Simulation summary

Calculations on the gas-phase reaction GeH3(NEt2) → GeH2 + HNEt2 with transition-state theory on r2SCAN-D4//PBE0-D3(BJ) (remark: not checked against measurements) yield a log10 of the high-pressure rate constant in s⁻¹ (200 °C) of -8.2, a log10 of the high-pressure rate constant in s⁻¹ (300 °C) of -4.5 and a log10 of the high-pressure rate constant in s⁻¹ (400 °C) of -1.8.

With B2GP-PLYP-D3(BJ)//ωB97X-D3(BJ), we obtain for the gas-phase dissociative electron attachment e⁻ + Pt(MeCp) → Pt + MeCp⁻ (remark: not checked against measurements; a ground state's spin is unsure) a thermochemical threshold energy at 0 K of 1.13 eV.

Experiment gives Pd2Si (P-62m) a work function of 5.1 eV (approximate mid-value of reported values). Calculations on the (101̄0) surface of hexagonal Pd₂Si (palladium silicide) [P6̄2m] (outer planes as cut: Si/Pd/Pd/Si at depths of 0.0/0.3/1.5/1.9 Å) with r2SCAN+rVV10//rev-vdW-DF2 (remark: not checked against measurements) yield a work function of 4.8 eV.

With ωB97X-D3(BJ), we obtain for gaseous In(NCO)2⁺ (singlet, cation of: bis(isocyanato)indium) a Hirshfeld charge on the In atom of 1.19 e and a Hirshfeld charge on each isocyanato ligand of -0.10 e.

Calculations on the gas-phase ion-pair formation e⁻ + BCl3(OMe2) → BCl3⁻ + Me2O⁺ + e⁻ with ωB97M-V//ωB97X-D3(BJ) (remark: not checked against measurements) yield a thermochemical threshold energy at 0 K of 9.87 eV.

With rev-vdW-DF2, we obtain for an ordered monolayer of the phosphonic acid C10H6F17O3P (R-PO(OH)2 → RPO3* + H2, R = 1H,1H,2H,2H-perfluorodecyl) on bare Ru(0001) (3.17 molecules per nm², 2 per cell) (remark: this kind of calculation missed its lab check; such tilts were far too large) a mean tilt of the tails from the surface normal of 36 degrees.

Calculations on the reaction Al(Me-amd)I2* → AlI2* + Me-amd* on Al/Ir-terminated IrAl(110) (Me-amd: N,N'-dimethylacetamidinate) with harmonic transition-state theory on r2SCAN+rVV10//rev-vdW-DF2 (remark: the same calculation in rev-vdW-DF2 missed its lab check on barriers) yield a log10 of the backward rate constant in s⁻¹ (300 °C, per site at unit coverages) of 11.0 and a log10 of the reaction probability per collision from the gas (300 °C) of 0.0.

With r2SCAN-D4//PBE0-D3(BJ), we obtain for the gas-phase reaction CH3CH2C(O)CHCHCCH → CHCCHCHCO + C2H5 a reaction enthalpy at 298 K of 274.7 kJ/mol.

Calculations on gaseous As(OMe)3 (name: trimethoxyarsine) with ωB97M-V//ωB97X-D3(BJ) (remark: not checked against measurements; the ion is at best metastable) yield an adiabatic electron affinity of -0.29 eV and an anion vertical detachment energy of 1.89 eV.

With r2SCAN ΔSCF on r2SCAN+rVV10 geometries, we obtain for a surface Co atom (bonded to 7 Si, and to Co of the adsorbate; 0.7 Å below the adsorbate-free surface's top heavy atom) beside reacted Co(CO)3(NO) (split into C2CoNO3 (on Co and Si) and CO (on Co)) on clean CoSi₂(111) surface with Si–Co–Si trilayer termination (adsorption density 0.91 nm⁻²) (remark: its lab check passed, but had no case like this; other products may be lower) a core-level Co 2p3/2 binding-energy shift (relative to the substrate's own line) of -0.22 eV, an initial-state part of the Co 2p3/2 shift (relative to the substrate's own line) of -0.14 eV and a final-state (screening) part of the Co 2p3/2 shift (relative to the substrate's own line) of -0.08 eV.

Calculations on dichlorobis(cyclopentadienyl)hafnium adsorbed on a full inhibitor layer of bis(dimethylamino)dimethylsilane (bound by SiMe2(NMe2)2 + H* → SiC4H12N* + C2H7N; 2.1 per nm²) on non-crystalline SiO₂ with 4.1 surface OH groups per square nanometer (10 Pa gas pressure, 1.45 nm² cell) with transition-state theory on rev-vdW-DF2//r2SCAN+rVV10 (remark: not checked against measurements; one patch of a glass that a learned potential made; the slab has a lower form; with estimated vibrations) yield a log10 of the equilibrium fractional coverage by the intact molecule, ignoring reactions (250 °C) of -6.9.

With ωB97M-V//ωB97X-D3(BJ), we obtain for the gas-phase dissociative ionization e⁻ + SiMe(OH)2 → SiMe(OH) + OH⁺ + 2 e⁻ (remark: not checked against measurements) a thermochemical threshold energy at 0 K of 16.74 eV.

With RPBE, we obtain for As on Si's site in C54 TiSi2 [Fddd] (remark: not checked against measurements) a relaxation volume of 2.5 Å³, a slope of the formation energy with tensile biaxial strain in the (001) plane of -44 meV/% and a slope of the formation energy with tensile strain under uniaxial stress along [100] of -20 meV/%.

With one-shot HSE06 on r2SCAN+rVV10 orbitals and geometries, we obtain for a freestanding (112̄0)-oriented film of wurtzite GaN (P63mc, 10 cation layers thick) (pristine surface) (remark: not checked against measurements; the k-mesh can miss a band edge) an electron affinity (from the bulk band edge, mean of both faces) of 3.47 eV.

Calculations on the reaction Sc (adatom) + Ga (top layer) → Sc (top layer) + Ga (adatom) (an adatom's exchange into the top layer) on bare GaN(112̄0) (1.14 nm² supercell) with transition-state theory on HSE06-D3(BJ)//r2SCAN+rVV10 (remark: not checked against measurements) yield a log10 of the rate constant of crossing the barrier in s⁻¹ (from an intermediate, 700 °C) of 11.7, a log10 of the rate constant of crossing the barrier in s⁻¹ (from an intermediate, 900 °C) of 11.8 and a log10 of the rate constant of crossing the barrier in s⁻¹ (from an intermediate, 1100 °C) of 11.9.

With optB88-vdW//rev-vdW-DF2, we obtain for the reaction Mo(PhEt)2* → Mo(cyclo[C(CHCH3)CHCHCHCHCH])(PhEt)* + H* on Mo(110) precovered with 9.1 NH per nm² (1.75 nm² cell, PhEt: ethylbenzene) (remark: the same calculation in rev-vdW-DF2 missed its lab check on clean surfaces' barriers; the program warned about an electronic state; the layer rearranges into a higher form than its reference, and a lower one may exist) an activation barrier from the adsorbed reactant of 0.85 eV.

With DD-PBE0 on HSE06 geometries, we obtain for the Mg-O pair (Mg_Zn–Oᵢ) in monoclinic InGaZnO₄ (indium gallium zinc oxide) [P2/m] (Ga and Zn ordered in rows, charge +1, spin 1/2, about Cs symmetry, nucleus: In with 6 O at 2.08 to 2.24 Å, 2.23 Å from the atom with the most spin, mean of 2 alike) a quadrupole coupling eQVzz/h of ¹¹⁵In of 195 MHz and a net spin on the atom (in its Voronoi cell) of -0.001 electrons.

Calculations on layer-ordered wurtzite AlN with Sc on 50% of cation sites, all in every second (0001) cation layer (no external stress, supercell composition Al₂₄Sc₂₄N₄₈) with r2SCAN yield a lattice constant a of 3.323 Å and a lattice constant c of 5.166 Å.

With transition-state theory on r2SCAN+rVV10, we obtain for the reaction O-H* + HfCp2Me2 → O-Hf(C5H5)Me2* + CpH (HfCp2Me2 = bis(cyclopentadienyl)dimethylhafnium) on β-Si₃N₄(0001) with 6.0 OH/nm² and 6.0 NH/nm² (10 Pa gas pressure, 1.50 nm² cell) (remark: this method missed its lab check on sticking probabilities; the slab has a lower form; with estimated vibrations) a log10 of the prefactor of the reaction from the adsorbed state in s⁻¹ (250 °C) of 12.0 and a log10 of the rate constant of the reaction from the adsorbed state in s⁻¹ (250 °C) of -3.5.

With ωB97M-V//r2SCAN+rVV10, we obtain for the etch reaction ScF3(s) + 2 NH3(g) → ScF3(NH3)2(g) of bulk solid ScF₃ [Pm-3m] (remark: only r2SCAN+rVV10 has a lab check's verdict) an overall reaction energy per atom removed of 1.23 eV.

With CCSD(T)//PBE0-D3(BJ), we obtain for the gas-phase reaction [Bi(OMe)3]2 → 2 Bi(OMe)3 (remark: not checked against measurements) a dissociation enthalpy at 298 K of 84.8 kJ/mol.

With r2SCAN + Landauer transport, we obtain for the fcc Cu(111) / bcc Mo(110) junction (mean of 3 small samples, listed from the bottom up, matched at 10:8 surface cells, strained by up to 0.9%, each crystal's close-packed rows turned from the last one's by 6°, with about 50% of the atoms exchanged at random between the two interfacial planes) (remark: this method missed its lab check on sharp joins of pure metals; the mixing is imposed, and needn't be stable) a specific resistance of 1.34 fΩ m².

Calculations on the reaction Hf(NMe2)4 → Hf(NMe2)3* + NMe2* (Hf(NMe2)4 = tetrakis(dimethylamido)hafnium) at a full inhibitor layer of ethanol (bound by EtOH → C2H5O* + ½ H2; 6.7 per nm²), less one molecule per cell, on clean W(110) (surface cell area 1.48 nm²) with r2SCAN+rVV10 (remark: not checked against measurements; from a constrained structure, not a true saddle; the reference layer relaxed to a lower form) yield a transition-state energy (relative to the separated reactants) of 2.21 eV, an activation barrier (from the adsorbed state) of 2.92 eV and a shift of the transition-state energy by the inhibitor (inhibited less uninhibited surface, each at its best site) of 5.79 eV.

With HSE06-D3(BJ)//r2SCAN+rVV10, we obtain for the ligand transfer F* + Hacac → acac* + HF, which hands acac to a top Al atom (originally bonded to 3 O and 3 F) on F-terminated α-Al₂O₃(0001) (15.3 F/nm²) (1.37 nm² supercell) (remark: r2SCAN+rVV10 missed its lab check on barriers; a higher saddle may lie on the way; a lower path may exist; a surface atom is also pulled from its site; the product has a lower form; the saddle may be that of another motion) an overall barrier (largest rise from any state to a later one, desorption included) of 2.96 eV.